Computed values

4-atom Bi cluster on H-covered Si(100)-(2×1), each dimer atom bearing one H, lowest-energy structure found, unreacted with the surface; rev-vdW-DF2 (remark: the same calculation in r2SCAN+rVV10 missed its lab check); binding energy per atom against free atoms (positive if bound): 2.36 eV; energy to split into adsorbed clusters of 2 and 2 atoms: 2.91 eV